[LDA] antipolar Pbca Hf0.5Zr0.5O2 co-doped with 6.25% Sc on the cation sublattice and 3.12% Cl on the anion sublattice, fully relaxed, single Hf15Zr15Sc2O62Cl2 SQS (remark: not checked against measurements): E − E_Pca2_1 = -17.6 meV per formula unit
[PBEsol] nonpolar orthorhombic Pbcn polymorph of HfO2 at cation fractions of 3.12% Sr and 6.25% Ta, fully relaxed, single Hf29Ta2SrO64 SQS (remark: not checked against measurements): E − E_Pca2_1 = 55.3 meV per formula unit
[HSE06 on r2SCAN+rVV10 geometries] Hf0.5Zr0.5O2:Cr (18.8 cat%) in the monoclinic P21/c phase with compensating V_O on 4.69% of sites, fully relaxed, single Hf13Zr13Cr6O61 SQS (remark: not checked against measurements): E − E_Pca2_1 = -48.3 meV per formula unit
[PBEsol] monoclinic (P21/c) HfO2 with Mg on 6.25% of the cation sites and Mo on 6.25% of the cation sites, stress-free, one quasi-random Hf28Mg2Mo2O64 cell (remark: not checked against measurements): E − E_Pca2_1 = -52.5 meV per formula unit
[r2SCAN+rVV10] C:HfO2 (antipolar Pbca, C on 1.56% of anion sites, compensating V_O on 1.56% of O sites), Hf32CO62 cell at its equilibrium lattice parameters (remark: not checked against measurements): E − E_Pca2_1 = -15.2 meV per formula unit